Computed values

1. Ba2ZrTiO6 (Fm-3m): PBE (remark: doubtful: the cell and its end members may not have kept one structure) energy of mixing from BaZrO3 and BaTiO3 in the Pm-3m structure -2.350 meV/atom